Nb2VTaO10 in P1, triclinic, under biaxial strain of -4.5% in the (010) plane / GGA-PBE / total energy per atom referenced to zero strain: 37.63 meV per atom / average in-plane normal stress (+ tensile, − compressive): -9.151 GPa
HfZrO4 in P-4m2, +3% biaxial strain in the (100) plane / LAK / total energy per atom referenced to zero strain: 13.35 meV per atom / average in-plane normal stress (+ tensile, − compressive): 6.072 GPa